1. AuPt2Zn intermetallic (space group P4/mmm): MN12-SX density of states N(E) averaged over approximately EF ± 0.2 eV 0.431 states/eV per atom, average electron speed at the Fermi level 6.942 10⁵ m/s
2. copper indium tin antimonide (Cu2In2SnSb) (space group P-4m2): HISS density of states N(E) averaged over approximately EF ± 0.2 eV 0.315 states/eV per atom
3. Ta3Nb2Zn intermetallic (space group P4/mmm): r2SCAN meta-GGA density of states N(E) averaged over approximately EF ± 0.2 eV 0.916 states/eV per atom, free-carrier plasma energy averaged over all directions 5.450 eV, bare in-plane plasma frequency ωp,ab 6.155 eV, intraband plasma frequency ωp (E ∥ c) 3.652 eV, ρ × λ (directional average) 8.060 10⁻¹⁶ Ω m², basal-plane resistivity scaling figure of merit (ρ0λ) 6.338 10⁻¹⁶ Ω m²
4. zinc phosphide (ZnP2) (space group P6_3/mmc), cell parameters taken from HgP2: DFT-LDA density of states N(E) averaged over approximately EF ± 0.2 eV 0.184 states/eV per atom
5. A15 Ti3Ir (space group Pm-3n): BEEF-vdW density of states N(E) averaged over approximately EF ± 0.2 eV 1.426 states/eV per atom
6. hafnium titanium oxide (Hf2Ti2O) (space group P-3m1): DFT-LDA density of states N(E) averaged over approximately EF ± 0.2 eV 0.835 states/eV per atom
7. tantalum chromium carbide (TaCrC) (space group P3m1), +1.5% equibiaxial strain in (11-20), other strain components zero: OFR2 density of states N(E) averaged over approximately EF ± 0.2 eV 0.468 states/eV per atom, average electron speed at the Fermi level 3.682 10⁵ m/s
8. Zn3InSnSe2 (space group R-3m): SG4 density of states N(E) averaged over approximately EF ± 0.2 eV 0.208 states/eV per atom
9. MgPt2In intermetallic (space group I4/mmm), +3% equibiaxial strain in (001), other strain components zero: LAK density of states N(E) averaged over approximately EF ± 0.2 eV 0.365 states/eV per atom, average electron speed at the Fermi level 7.728 10⁵ m/s
10. CuAl intermetallic (space group P6/mmm): r2SCAN meta-GGA density of states N(E) averaged over approximately EF ± 0.2 eV 0.268 states/eV per atom
11. Ge1 S3 Sn1 Te1 (space group P3m1), ε_biax = -0.5% in the (0001) plane: r2SCAN+rVV10 density of states N(E) averaged over approximately EF ± 0.2 eV 0.277 states/eV per atom
12. vanadium niobium tantalum carbide (VNb2TaC4) (space group Pmm2): HSE06 hybrid DFT density of states N(E) averaged over approximately EF ± 0.2 eV 0.322 states/eV per atom
13. VWRhAu intermetallic (space group Pmmm): mBEEF density of states N(E) averaged over approximately EF ± 0.2 eV 0.724 states/eV per atom, average electron speed at the Fermi level 3.800 10⁵ m/s
14. Fe2CoPtNi2 intermetallic (space group P4mm), ε_biax = -2.4% in the (110) plane: HISS (remark: doubtful: it relaxed to a cell whose proportions differ from the given one's by over 8%) density of states N(E) averaged over approximately EF ± 0.2 eV 0.264 states/eV per atom, spin polarization P close to the Fermi level -20.84 %, max. atomic spin moment ms 3.422 Bohr magnetons, strain energy per atom -33.26 meV atom⁻¹, ⟨σ∥⟩ (tension positive) -4.312 GPa
15. Sr2RhZn intermetallic (space group R3m): GGA-PBEsol density of states N(E) averaged over approximately EF ± 0.2 eV 0.713 states/eV per atom, isotropic shear modulus μ (Hill approximation) 10.27 GPa, E_Hill 27.23 GPa, elastic stiffness coefficient c11 67.45 GPa, elastic stiffness coefficient c12 35.67 GPa, elastic stiffness coefficient c13 9.89 GPa
16. Hf4InAl (space group P-6m2): WC density of states N(E) averaged over approximately EF ± 0.2 eV 0.995 states/eV per atom
17. Ge1 Si1 W2 (space group P2/m), cell parameters taken from Ti2SiGe: vdW-DF2 (remark: doubtful: a control may not isolate what it is meant to, or may not be quite as described) density of states N(E) averaged over approximately EF ± 0.2 eV 0.872 states/eV per atom, average electron speed at the Fermi level 4.041 10⁵ m/s
18. B2 ZrCo (space group Pm-3m): GGA-PBEsol (remark: not the ground state) density of states N(E) averaged over approximately EF ± 0.2 eV 1.169 states/eV per atom, average electron speed at the Fermi level 3.793 10⁵ m/s, spin polarization P close to the Fermi level -10.91 %, max. atomic spin moment ms 0.533 Bohr magnetons
19. IrNi2Ag intermetallic (space group R-3m): HSE06 hybrid DFT density of states N(E) averaged over approximately EF ± 0.2 eV 0.599 states/eV per atom, average electron speed at the Fermi level 4.641 10⁵ m/s
20. Cu2SnSb (space group R-3m): HSE06 hybrid DFT density of states N(E) averaged over approximately EF ± 0.2 eV 0.329 states/eV per atom, average electron speed at the Fermi level 12.37 10⁵ m/s
21. MgSe2 (space group R-3m), +3.6% biaxial strain in the (0001) plane: GGA-PBEsol density of states N(E) averaged over approximately EF ± 0.2 eV 0.068 states/eV per atom, strain energy per atom 16.52 meV atom⁻¹, ⟨σ∥⟩ (tension positive) 2.837 GPa
22. Zr3N2 (space group R-3m), on the lattice of Ti3N2: GGA-PBEsol density of states N(E) averaged over approximately EF ± 0.2 eV 0.346 states/eV per atom
23. P1 Sb1 Zn1 (space group I2_12_12_1): DFT-LDA density of states N(E) averaged over approximately EF ± 0.2 eV 0.016 states/eV per atom
24. ZrRuAl (space group P-62m): HSE06 hybrid DFT density of states N(E) averaged over approximately EF ± 0.2 eV 0.584 states/eV per atom